r2SCAN predicts that layered hexagonal (held flat) GaN with Mg on 12.5% of the cation sites and W on 4.17% of the cation sites (stress-free, one quasi-random Ga40Mg6W2N48 cell) (remark: not checked against measurements) has an a-axis length of 3.344 Å and a c-axis lattice constant of 4.676 Å.

PBEsol predicts that rutile-structured TiO2 with Ti-site co-substitution of 1 In and 1 Ta per 16-f.u. supercell (most stable configuration found, cell and ions fully relaxed, Cm symmetry, ideal rutile axes (a ≤ b)) (remark: not checked against measurements; the rutile cell can't hold a distortion that may lower it) has a unit-cell dimension a of 4.627 Å, a cell parameter along the b axis of 4.627 Å, a c lattice parameter of 2.971 Å, a volume per formula unit of 31.80 Å3 and a maximum deviation of the cell angles from 90° of 0.1 degrees.

PBEsol gives NaCl-type Al0.75Sc0.25N with 2.08% Mg and 2.08% Si substitution on the cation sublattice (no applied stress, one SQS realization with cell contents Al34Sc12SiMgN48) (remark: not checked against measurements) an a-axis length of 4.173 Å.

LDA predicts that an anatase TiO2 supercell of 12 formula units with 4 Zn and 8 Ta substituting for Ti (lowest-energy config. found, stress = 0, SG P-1, ideal anatase axes, a ≤ b) (remark: not checked against measurements) has a unit-cell dimension a of 3.818 Å, a cell parameter along the b axis of 3.843 Å, a c lattice parameter of 10.214 Å, a volume per formula unit of 37.47 Å3 and a maximum deviation of the cell angles from 90° of 0.4 degrees.

r2SCAN gives rock salt ZnO with Li on 8.33% of the cation sites and Al on 8.33% of the cation sites (stress-free, one quasi-random Zn40Li4Al4O48 cell) (remark: not checked against measurements) an a-axis length of 4.233 Å.

LDA gives zinc blende Al0.75Sc0.25N with Ti on 8.33% of the cation sites and C on 8.33% of the anion sites (stress-free, one quasi-random Al32Sc12Ti4C4N44 cell) (remark: not checked against measurements) an a-axis length of 4.488 Å.

r2SCAN+rVV10 predicts that planar-constrained hexagonal h-AlN with 12.5% of the cations replaced by Be and 12.5% by Zr (no applied stress, one SQS realization with cell contents Al36Be6Zr6N48) (remark: not checked against measurements) has an a-axis length of 3.308 Å and a c-axis lattice constant of 4.294 Å.

PBEsol predicts that SrHfO3 perovskite with combined Bi_Sr and K_Sr substitution (1 and 1 per 8 f.u.) (most stable of the arrangements considered, mechanically free, symmetry Pm, pseudocubic a, b, c from shortest to longest) (remark: not checked against measurements) has a unit-cell dimension a of 4.060 Å, a cell parameter along the b axis of 4.073 Å, a c lattice parameter of 4.079 Å, a volume per formula unit of 67.47 Å3, a mean octahedron–anion–octahedron bond angle of 156.2 degrees and a maximum deviation of the cell angles from 90° of 0.5 degrees.

r2SCAN gives NaCl-type AlN with 8.33% Sr and 8.33% Si substitution on the cation sublattice (no applied stress, one SQS realization with cell contents Al40Sr4Si4N48) (remark: not checked against measurements) an a-axis length of 4.209 Å.

r2SCAN+rVV10 gives zinc blende AlN with Ga on 4.17% of the cation sites and Lu on 4.17% of the cation sites (stress-free, one quasi-random Al44Ga2Lu2N48 cell) (remark: not checked against measurements) an a-axis length of 4.401 Å.

PBEsol predicts that planar-constrained hexagonal h-AlN with 8.33% of the cations replaced by Sr and 8.33% by Ti (no applied stress, one SQS realization with cell contents Al40Sr4Ti4N48) (remark: not checked against measurements) has an a-axis length of 3.390 Å and a c-axis lattice constant of 4.292 Å.

LDA gives sphalerite-structure AlN:(Mg,Sn) with 25 at.% Mg and 25 at.% Sn relative to all cations (no applied stress, one SQS realization with cell contents Al24Mg12Sn12N48) (remark: not checked against measurements) an a-axis length of 4.554 Å.

r2SCAN gives h-BN-like AlN with 6.25% Si and 2.08% compensating vacancies on the cation sublattice, constrained to be planar (Al44Si3N48 SQS supercell, one configuration, coherent with wurtzite (0001) at -1% biaxial strain) (remark: not checked against measurements) an a-axis length of 3.067 Å and a c-axis lattice constant of 4.516 Å.

LDA predicts that planar-constrained hexagonal h-Al0.67Sc0.33N with 8.33% of the cations replaced by Zn and 8.33% by Si (no applied stress, one SQS realization with cell contents Al24Sc16Si4Zn4N48) (remark: not checked against measurements) has an a-axis length of 3.405 Å and a c-axis lattice constant of 4.247 Å.

r2SCAN+rVV10 predicts that wurtzite ZnO with 8.33% Be on the cation sublattice ((0001)-oriented film at +3% biaxial strain, single Zn44Be4O48 special quasirandom structure) (remark: not checked against measurements) has an a-axis length of 3.274 Å and a c-axis lattice constant of 4.959 Å.

PBEsol gives NaCl-type Zn0.67Mg0.33O with lithium substituting for 8.33% of the cations and charge-balancing vacancies at 4.17% of the oxygen positions (no applied stress, one SQS realization with cell contents Zn28Mg16Li4O46) (remark: not checked against measurements) an a-axis length of 4.240 Å.

r2SCAN+rVV10 predicts that planar-constrained hexagonal h-GaN with 25% of the cations replaced by Be and 25% by Hf (no applied stress, one SQS realization with cell contents Ga24Be12Hf12N48) (remark: not checked against measurements) has an a-axis length of 3.313 Å and a c-axis lattice constant of 4.694 Å.

LDA predicts that sphalerite-structure GaN:(Be,Ge) with 25 at.% Be and 25 at.% Ge relative to all cations (no applied stress, one SQS realization with cell contents Ga24Be12Ge12N48) (remark: not checked against measurements) has an a-axis length of 4.318 Å.

PBEsol predicts that h-BN-like Zn0.67Mg0.33O with 12.5% In and 6.25% compensating vacancies on the cation sublattice, constrained to be planar (no applied stress, one SQS realization with cell contents Zn23Mg16In6O48) (remark: not checked against measurements) has an a-axis length of 3.497 Å and a c-axis lattice constant of 4.395 Å.

r2SCAN predicts that sphalerite-structure ZnO:(Na,Sc) with 8.33 at.% Na and 8.33 at.% Sc relative to all cations (no applied stress, one SQS realization with cell contents Zn40Na4Sc4O48) (remark: not checked against measurements) has an a-axis length of 4.607 Å.

LDA gives perovskite-type SrHfO3 with 2 Sr replaced by K and 1 O removed, per 8 formula units (most stable of the arrangements considered, mechanically free, symmetry Pm, pseudocubic a, b, c from shortest to longest) (remark: not checked against measurements) a unit-cell dimension a of 4.044 Å, a cell parameter along the b axis of 4.050 Å, a c lattice parameter of 4.051 Å, a volume per formula unit of 66.35 Å3, a mean octahedron–anion–octahedron bond angle of 160.2 degrees and a maximum deviation of the cell angles from 90° of 0.2 degrees.

PBEsol predicts that sphalerite-structure Al0.67Sc0.33N:(Mg,Si) with 8.33 at.% Mg and 8.33 at.% Si relative to all cations (no applied stress, one SQS realization with cell contents Al24Sc16Si4Mg4N48) (remark: not checked against measurements) has an a-axis length of 4.540 Å.

r2SCAN+rVV10 predicts that perovskite BaZrO3 with 2 interstitial H and 1 Ba vacancy in 8 formula units (lowest arrangement found, stress-free, space group Pmm2, pseudocubic axes a ≤ b ≤ c) (remark: not checked against measurements) has a unit-cell dimension a of 4.164 Å, a cell parameter along the b axis of 4.184 Å, a c lattice parameter of 4.223 Å, a volume per formula unit of 73.57 Å3 and a mean octahedron–anion–octahedron bond angle of 168.3 degrees.

PBEsol gives NaCl-type GaN with 12.5% Mg and 12.5% Sn substitution on the cation sublattice (no applied stress, one SQS realization with cell contents Ga36Mg6Sn6N48) (remark: not checked against measurements) an a-axis length of 4.290 Å.

LDA gives h-BN-like Al0.75Sc0.25N with 6.25% Si and 2.08% compensating vacancies on the cation sublattice, constrained to be planar (Al32Sc12Si3N48 SQS supercell, one configuration, coherent with wurtzite (0001) at +2% biaxial strain) (remark: not checked against measurements) an a-axis length of 3.258 Å and a c-axis lattice constant of 4.328 Å.

PBEsol predicts that Al0.75Sc0.25N in the zinc blende structure with hafnium occupying 2.08% of the cation sites and carbon 2.08% of the anion sites (no applied stress, one SQS realization with cell contents Al35Sc12HfCN47) (remark: not checked against measurements) has an a-axis length of 4.510 Å.

LDA gives magnesium-doped ZnS, rocksalt phase, doping level 8.33% of cation sites (no applied stress, one SQS realization with cell contents Zn44Mg4S48) (remark: not checked against measurements) an a-axis length of 4.995 Å.